Calculations on Ti2RhPdCu2Al2 in P-4m2 with r2SCAN meta-GGA yield a mean Ti Bader volume of 9.7 Å³, a mean Rh Bader volume of 23.3 Å³, a mean Pd Bader volume of 22.5 Å³, a mean Cu Bader volume of 15.4 Å³ and a mean Al Bader volume of 8.0 Å³. With r2SCAN+rVV10, we obtain for C15H18N2O2S in P-1 a mean C Bader volume of 9.9 Å³, a mean H Bader volume of 6.3 Å³, a mean O Bader volume of 16.8 Å³, a mean N Bader volume of 14.7 Å³ and a mean S Bader volume of 5.5 Å³.